Calculated properties

* elemental ruthenium (#194), Ru-site Cd at the energy barrier top for 1/3[-12-10] shear on (10-10): DFT-r2SCAN Bader charge on Cd at the site closest to the fault plane 0.28 e, d_NN(Cd), site closest to fault plane 2.599 Å, QTAIM charge of Cd at a site remote from the fault 0.25 e, shortest bond length of Cd in the bulk-like region away from the fault 2.712 Å, relaxation volume far from the fault 5.0 Å3
* iridium (#225), freestanding 0.67-nm-thick (111)-oriented thin film, thickness: 3 atomic layers, top-side adsorbate: ordered Cl at 7.8 atoms/nm², temperature: 300 K, transport direction: [10-1], partitioning: atomic-sphere projection: DFT-r2SCAN (remark: the adsorbed atoms are so close that they probably repel and overlap) ballistic conductance projected onto the Cl adsorbate, normalized to the total 3.0 %, relative contribution of atomic layer 1 from the top to the ballistic conductance 30.9 %, relative contribution of atomic layer 2 from the top to the ballistic conductance 31.1 %, relative contribution of atomic layer 3 from the top to the ballistic conductance 35.0 %
* gas-phase dissociation BCl3(NCMe)⁻ → BCl2(NCMe) + Cl⁻, NCMe: acetonitrile: ωB97M-V//ωB97X-D3(BJ) (remark: not checked against measurements) reaction energy for dissociation at 0 K 1.39 eV
* gaseous TaCl2I, name: dichloroiodotantalum: ωB97M-V without VV10//ωB97X-D3(BJ) (remark: a ground state's spin is unsure) dipole moment μ 0.81 D
* amorphous Al₂O₃ with 7.2 OH/nm², reaction O-H* + GaCl3 → O-GaCl2* + HCl at a full inhibitor layer of (dimethylamino)trimethylsilane (bound by SiMe3(NMe2) + H* → SiC3H9* + C2H7N; 2.7 per nm²), less one molecule per cell,, 1.11 nm² supercell: rev-vdW-DF2//r²SCAN+rVV10 (remark: not checked against measurements; from a constrained structure, not a true saddle; one patch of a glass that a learned potential made; the slab has a lower form; the true top may be higher) ΔE_TS (vs. separated reactants) -0.73 eV, activation energy from the adsorbed state 1.19 eV, inhibitor-induced shift in transition-state energy (inhibited minus uninhibited surface, each at its best site) -0.07 eV
* single Co atom inserted into an amorphous SiCN:H network with 39 at.% H, q = +1, midgap Fermi level, mean over the most stable site in each supercell: HSE06 on r²SCAN geometries (remark: not checked against measurements; the glass is a bond-switching model; the glass settled further in some cells) solution energy relative to a free Co atom -1.73 eV
* Cl atom transfer from adsorbed SiClOCH₃ to the Si-terminated TaSi₂(10-12) surface, leaving SiOCH₃*: optB88-vdW//rev-vdW-DF2 (remark: the same calculation in rev-vdW-DF2 missed its lab check) E_a from the adsorbed reactant 0.39 eV
* quartz (silicon(IV) oxide) (#154), substitutional Nb on the Si site (Nb_{Si}), charge -1, spin 1, about C2 symmetry, nucleus: Nb with 4 O at 1.97 to 2.02 Å, part of the defect and with the most spin: r²SCAN on HSE06 geometries (remark: transition-metal guests' couplings missed their lab check; the orbital term is left out, and may be large; in a test radical the isotropic part was over 25% off the all-electron value) axial part (A∥ − A_iso)/2 of the niobium-93 hyperfine tensor 23.7 MHz
* trigonal yttrium oxide fluoride, Cu interstitial defect (Cuᵢ): G0W0 from r²SCAN + r²SCAN relaxation energies (remark: a lower state may be missing; less sure for a partly filled d or f shell; an unsure finite-size correction; the carriers may be the host's own; a charge may not be stable; the host's gap may be too narrow; not converged with the cell's size; not checked against measurements) triple donor level (2+/3+) above E_v 0.77 eV
* cluster of 5 Ni atoms on Ti(0001), lowest-energy structure lying parallel to the surface: DFT-PBEsol (remark: the program warned about an electronic state; the slab's magnetism may be an artefact) minimum Ni–Ni distance within the cluster 2.48 Å, shortest distance to a surface Ti atom 2.28 Å, cluster-projected net spin moment, Hirshfeld scheme 0.0 Bohr magnetons, cluster adhesion energy referenced to the unrelaxed gas-phase cluster in its supported shape (positive means bound) 20.67 eV
* ring-closed CH(SiI)CHCHCHCH adsorbed on the silicon-terminated (110) face of Mo₃Si: optB88-vdW//rev-vdW-DF2 (remark: the same calculation in rev-vdW-DF2 missed its lab check) formation energy ΔE_f with respect to gaseous HI, SiH₄, CH₄ and H₂ 3.60 eV
* otherwise H-covered diamond(001)-2×1, reaction H(g) + CH3* → CH2* + H2(g) (abstraction by a radical) at a surface C atom, H bonded to a neighbouring C, A = 1.01 nm² per cell: ωB97M-V//r²SCAN+rVV10 with a CCSD(T) cluster correction (remark: r2SCAN+rVV10 missed its lab check on barriers) activation barrier relative to the adsorbed state 0.38 eV, relative energy of the transition state (zero = separated reactants) 0.45 eV, reverse activation barrier measured from the adsorbed final state 0.68 eV, overall kinetic barrier for reaction and desorption (largest cumulative climb between any state and a later one) 0.45 eV
* Ga₂O₃ in the amorphous state, O atom (bonded to 3 Ga; 3.01 Å from the defect) (the lower in shift of 2 such) at an O vacancy holding two H (charge 0; as two H on metals; the missing O was bonded to 3 Ga; nearest metals Ga at 1.8 Å, Ga at 1.8 Å, Ga at 2.5 Å, Ga at 3.1 Å and Ga at 3.5 Å): DFT-r2SCAN (remark: not checked against measurements; a learned potential made the glass; with the core hole its sign may differ) initial-state O 1s core-level shift (CLS) from the mean O binding energy in the defect-free film 0.42 eV, initial-state O 1s core-level shift (CLS) from the same atom's binding energy in the pristine structure 0.29 eV
* OH-terminated anatase TiO₂(001) (4.7 terminal OH nm⁻²), surface O atom (bonded to Ti, and to Mo of the adsorbate; 0.3 Å above the adsorbate-free surface's top heavy atom) beside the adsorbed product of the step O-H* + MoO2Cl2 → O-MoO2Cl* + HCl, areal coverage of 0.78 per square nanometer: r²SCAN on r²SCAN+rVV10 geometries (remark: the real surface's full reconstruction is left out; the product may have lower forms) atoms-in-molecules (AIM) charge on O in the ground state -1.00 e, Bader atomic charge q(O) in the core-hole final state, hole charge counted -0.66 e
* clean (111) surface of copper, C atom (bonded to 3 H and Sb; one of 3 alike) of intact adsorbed SbMe3, areal coverage of 1.14 per square nanometer: PBEsol ΔSCF on r²SCAN+rVV10 geometries (remark: its lab check passed, but had no case like this) C 1s binding energy (referenced to the Fermi level, calibrated to one measured line) 284.25 eV
* TiN (100), bare, reaction MoCl5 → MoCl4* + Cl* at a full inhibitor layer of methanethiol (bound by MeSH → CH3S* + ½ H2; 6.2 per nm²), less one molecule per cell,, supercell area 1.78 nm², p_gas = 10 Pa: transition-state theory on r²SCAN+rVV10 (remark: not checked against measurements; from a constrained structure, not a true saddle; its electronic state is in doubt; the adsorbed precursor is ionized, so this holds only at about one per cell; the rate leaves out the wait in a deeper state, so may be far too fast; the top may be a constrained point on the way into the layer; with estimated vibrations) activation energy for reaction out of the adsorbed state from the Arrhenius equation at 400 °C 0.07 eV, log10 of the frequency factor for reaction of the adsorbed molecule in s⁻¹ at 400 °C 12.2, log10 of the rate constant from the adsorbed state in s⁻¹ at 400 °C 11.7, log10(r_fwd / s⁻¹) per site at 400 °C, reverse reaction neglected 4.1
* Y on W's site beside a vacancy of S in free-standing monolayer 2H-WS2: DFT-HSE06 (remark: not checked against measurements) E_b (positive if bound) for neutral pair from neutral constituents 0.69 eV
* a stack of Si4O5N2 on Si(001), interface 1: DFT-r2SCAN (remark: one small model of the interface; the same calculation in HSE06 missed its lab check) height of the Si valence band maximum above that of amorphous Si₄O₅N₂ 2.10 eV, conduction-band discontinuity ΔE_c, amorphous Si₄O₅N₂ minus Si 2.18 eV
* indium monoarsenide, substitutional Y on the In site (Y_{In}), neutral, defect concentration 1 × 10²⁰ cm⁻³: HSE06 (partly with r²SCAN force constants) + T-matrix and Boltzmann transport (remark: the same calculation in r2SCAN missed its lab check) lattice thermal conductivity reduction at room temperature 45 %, 300 K thermal resistivity rise due to defects 30 m K/kW
* w-ZnO:Mg with Mg at 16.7% of cation sites, (0001) monodomain film, in-plane biaxial strain +2%, a single quasi-random Zn₄₀Mg₈O₄₈ configuration: DFT-PBEsol (remark: not checked against measurements) elastic modulus C11 193 GPa, elastic modulus C12 109 GPa, elastic modulus C13 100 GPa, elastic modulus C33 162 GPa, elastic modulus C44 42 GPa
* gas-phase reaction AlCl2(OtBu) → AlCl(OtBu) + Cl: a collision-limit estimate on ωB97M(2)//PBE0-D3(BJ) (remark: not checked against measurements) log10 of the upper limit to the high-pressure-limit rate constant (s⁻¹) at 200 °C -36.6, log10 of the upper limit to the high-pressure-limit rate constant (s⁻¹) at 300 °C -27.2, log10 of the upper limit to the high-pressure-limit rate constant (s⁻¹) at 400 °C -20.7
* rearranged form of bare monoclinic HfO2(001), after replacing 0.9 O per nm² by 2 Cl each, reaction O(surface) + 2 HCl(g) → 2 Cl(surface) + H2O(g), 1.05 nm² cell: HSE06//r²SCAN+rVV10 (remark: not checked against measurements) average reaction energy from zero to this coverage -2.59 eV
* GaF₃(01-12) + 1 GaF₃ unit, reaction Ga* + 3 F* + Sn(acac)2(g) → GaF2(acac)(g) + SnF(acac)(g) at the added Ga atom (originally bonded to 6 F), 2.01 nm² surface cell: ωB97M-V//r²SCAN+rVV10 (remark: r2SCAN+rVV10 missed its lab check on which materials etch) overall reaction energy per removed atom 1.54 eV
* cyclo[CH2CHCHCHCHCH] adsorbed on Mo(110): r²SCAN+rVV10//rev-vdW-DF2 (remark: the same calculation in rev-vdW-DF2 missed its lab check) energy of formation from CH₄(g) and H₂(g) 4.53 eV
* neutral Ge atom interacting with a neutral Hf atom in vacuum, putative electronic ground state: scalar-relativistic r²SCAN energy of the second-lowest electron configuration found relative to the lowest at r = 1.8 Å 0.21 eV, energy of the second-lowest electron configuration found relative to the lowest at r = 2 Å 0.38 eV, energy of the second-lowest electron configuration found relative to the lowest at r = 2.2 Å 0.09 eV
* Zn/Zr co-substituted wurtzite AlN with cation-site fractions of 4.17% Zn and 4.17% Zr, zero external stress, random alloy modelled by one Al₄₄Zn₂Zr₂N₄₈ SQS: DFT (LDA) (remark: not checked against measurements) lattice parameter a 3.116 Å, c lattice parameter 4.964 Å
* a free-standing (011) film of 8 cation layers cut from monoclinic (P21/c) ZrO2, at -1.5% biaxial strain, bare: HSE06 on r²SCAN+rVV10 geometries (remark: not checked against measurements; the k-mesh can miss a band edge) average bulk-based EA of the two surfaces 2.61 eV
* α-AlF₃(01-12) at its fivefold-coordinated site, ligand transfer F* + SiCl4 → Cl* + SiFCl3, which hands Cl to a top Al atom (originally bonded to 5 F), 1.92 nm² surface cell: rev-vdW-DF2//r²SCAN+rVV10 (remark: r2SCAN+rVV10 missed its lab check on barriers; the ligand ends on another atom; this method's largest rise lies between other states) overall barrier height with desorption, max(E_j − E_i) for state j after state i 0.38 eV
* aqueous Si(OH)₃-CH₂CH₂SiH₃ + HF reaction (Si-C cleavage, SiC or SiCO cluster model), 3 further explicit waters, etchant at 1 mol/L, a second alternative to the lowest path found, dissociative path: ωB97M-V/SMD//B3LYP-D4 (remark: this method missed its lab check) effective activation Gibbs energy at 25 °C (maximum rise above the lowest preceding minimum, reactants included) 181.0 kJ mol⁻¹
* gaseous SnOBr2, name: dibromooxotin: binary-encounter-Bethe (BEB) theory on Hartree-Fock orbitals with an ωB97M-V threshold (remark: not checked against measurements) total EI cross section (10 eV) 0.00935 Å², total EI cross section (12 eV) 0.226 Å², total EI cross section (15 eV) 1.83 Å², total EI cross section (20 eV) 4.92 Å², total EI cross section (30 eV) 8.76 Å², total EI cross section (50 eV) 11.7 Å²
* aluminium nitride, H-Ti pair (Hᵢ–Ti_{Al}), ground-state configuration in each charge state: DFT-r2SCAN (remark: the pair may not be bound; not checked against measurements) relaxation volume in charge state +2 with the Fermi level at the valence band maximum 6.3 Å3, relaxation volume ΔV_rel of the +2 charge state, Fermi energy at the conduction band edge 19.8 Å3, sensitivity of the defect formation energy to biaxial tensile strain in the (001) plane, charge state +2, electron chemical potential at the VBM 60 meV/%, rate of change of the formation energy with uniaxial-stress tensile strain along [100], q = +2, Fermi energy at the valence band edge, lowest value over orientations -7 meV/%, maximum strain derivative of the defect formation energy over orientations, uniaxial tension along [100], charge state +2, Fermi level at the VBM 39 meV/%
* low-density a-InGaZnO₄ (ρ = 5.24 g/cm³), O atom (bonded to 1 In and 2 Ga; 3.15 Å from the defect) at an O vacancy (charge +2; the missing O was bonded to 1 In, 1 Ga and 1 Zn; nearest metals In at 2.2 Å, Zn at 2.2 Å, Ga at 2.8 Å, Zn at 3.1 Å and In at 3.5 Å): DFT-r2SCAN (remark: not checked against measurements; a learned potential made the glass; includes a lasting rearrangement of the glass; without the cell's charged background, about 0.2 eV higher per unit of positive charge; with the core hole its sign may differ) initial-state O 1s core-level shift (CLS) from the mean O binding energy in the defect-free film 0.10 eV, initial-state O 1s core-level shift (CLS) from the same atom's binding energy in the pristine structure 0.02 eV